dizirconium silicide [#140], Va_Si by r2SCAN + transition-state theory with r2SCAN vibrations (remark: this method missed its lab check on diffusion in compounds) → log10 of the defect diffusion coefficient along the c axis in cm²/s at 300 °C -15.6
interstitial chlorine in amorphous InGaZnO4, at a site where it rests at charge -1 as a chloride ion, with Cl bonded to In at 2.50 Å, Ga at 2.58 Å, Ga at 2.68 Å, Fermi level at the conduction band minimum, against ½Cl2 by DD-PBE0 (remark: a learned potential made the glass; not checked against measurements; one site in one model; includes a lasting rearrangement of the glass) → E_form, charge state -1 -1.09 eV
molybdenum [#229], one boron atom captured by a single vacancy, vacancies in equilibrium, under 1 bar each of B2H6 and H2, if no compound forms by r2SCAN+rVV10 on rescaled r2SCAN geometries (remark: not checked against measurements; beyond the dilute limit, so only a formal value) → log10 of the equilibrium concentration of dissolved B in atoms per host atom at 800 °C -1.9
C2H2 adspecies on the Al termination of CuAl2(001) (theta phase) by RPBE//rev-vdW-DF2 (remark: the same calculation in rev-vdW-DF2 missed its lab check) → E_ad (negative = bound) -1.73 eV, formation energy (reference species: CH4(g), H2(g)) 2.80 eV
V_O near the a-ZrO2/a-Al2O3 interface, 0.5 Å into the amorphous Al2O3 from interface 2, at a site bonded to 2 Al + 1 Zr, Fermi level at the VBM of amorphous ZrO2, against O2 molecules by HSE (remark: one site in one model; a nearby site is lower; a lower state of another sort isn't counted; a lower structure may be missing; not checked against measurements) → E_form(q = +2) -0.60 eV
fluorinated monoclinic ZrO2(-111), with 18.0 F per nm², reaction Zr* + 4 F* + HBr(g) → Zr vacancy + ZrF3Br(g) + HF(g) at a top Zr atom (originally bonded to already come out onto the surface, 6.4 Å from its site, and has 6 F), in a rebuilt form of the surface, 1.33 nm² cell by ωB97M-V//r2SCAN+rVV10 (remark: r2SCAN+rVV10 missed its lab check on which materials etch; the surface has many rebuilt forms, and lower ones may exist; the surface is metastable, as it has a lower form) → ΔE_rxn per atom removed (overall reaction) 2.75 eV
reaction MoO2Br2* + SiCl3* → MoO2Br* + SiBrCl3* on Si-terminated hexagonal MoSi2(10-11) by optB88-vdW//rev-vdW-DF2 (remark: this method puts whole depositions too far uphill) → ΔE_rxn (species adsorbed separately) 0.37 eV
methylated a-SiO2 representing SiOCH, with surface densities of 2.8 nm⁻² for Si-CH3 and 1.4 nm⁻² for OH, reaction O-H* + CoCp2 → O-Co(C5H5)* + CpH (CoCp2 = bis(cyclopentadienyl)cobalt) at a full inhibitor layer of acetic acid (bound by AcOH + OH* → C2H3O2* + H2O; 0.7 per nm²), 1.45 nm² cell, gas at 10 Pa by transition-state theory on optB88-vdW//r2SCAN+rVV10 (remark: not checked against measurements; from a constrained structure, not a true saddle; one patch of a glass that a learned potential made; the slab may have a lower form; the true top may be higher; with estimated vibrations) → log₁₀ of the net reaction rate per surface site (s⁻¹) at 150 °C, side reactions ignored -10.8, log₁₀ of the net reaction rate per surface site (s⁻¹) at 250 °C, side reactions ignored -8.7, log₁₀ of the net reaction rate per surface site (s⁻¹) at 350 °C, side reactions ignored -7.3